Simulation summary

We ran optB88-vdW on Nb4Te3 (niobium telluride) (R-3m) and found that its energy of formation is 0.13 eV per atom.